Crystal, Space group, System, Method, Remark, Formation energy [eV per atom]
cadmium metagermanate, C2/c, -, DFT (r2SCAN), -, -1.64
Ti5Ru4Rh, P4/mmm, -, PET-OMAD-S (machine-learned potential), -, -0.75
Nb3Ga2C, P4132, -, PET-OMAD-S (machine-learned potential), -, -0.48
CsPS3, Immm, -, WC, -, -0.88
Ta2NbCN2, P3m1, -, OFR2, doubtful: it includes the strain energy of another functional's geometry, -1.06
Ni4In2SnBi5, P-42m, -, BEEF-vdW, doubtful: it includes the strain energy of another functional's geometry, 0.05
BaCaCdAsBi, Cmc21, -, DFT (r2SCAN), -, -1.04
NbMoS2Se2, Cm, "nanosheet, thickness 1 layer", r²SCAN+D3(BJ), -, -0.91
CsLaPbF6, P321, -, DFT (r2SCAN), -, -3.51
TaTi2Sn2Se10, C2/m, -, rVV10, -, -0.67
CrPdAs, Pnma, -, MACE-MPA-0 (machine-learned potential), -, -0.18
Mo3Sb, Pm-3n, -, RPA@r²SCAN, -, 0.04